barium strontium sulfide (BaSr2S3) (P-3m1), free carriers (electrons) / HSE06 + spin-orbit coupling / 300 K Seebeck coefficient when doped to 1e+18 carriers per cubic centimeter: -499 uV/K / 300 K Seebeck coefficient when doped to 1e+19 carriers per cubic centimeter: -303 uV/K / 300 K Seebeck coefficient when doped to 1e+20 carriers per cubic centimeter: -127 uV/K / 300 K Seebeck coefficient when doped to 1e+21 carriers per cubic centimeter: -31 uV/K
SnP2Se6 (R3) / r2SCAN+rVV10 / centroid of the Sn-projected phonon DOS: 123 cm^-1 / centroid of the P-projected phonon DOS: 371 cm^-1 / centroid of the Se-projected phonon DOS: 135 cm^-1
Cu2O(SeO3) (P2_1/c) / r2SCAN / one-dimensional r.m.s. amplitude of vibration of copper atoms at 0 K: 0.042 Å / one-dimensional r.m.s. amplitude of vibration of selenium atoms at 0 K: 0.039 Å / one-dimensional r.m.s. amplitude of vibration of oxygen atoms at 0 K: 0.059 Å
FePSe (P21/c), at 600 K / r2SCAN / frequency at 50% cumulative lattice thermal conductivity for 100 nm grains: 127 cm^-1 / frequency at 90% cumulative lattice thermal conductivity for 100 nm grains: 264 cm^-1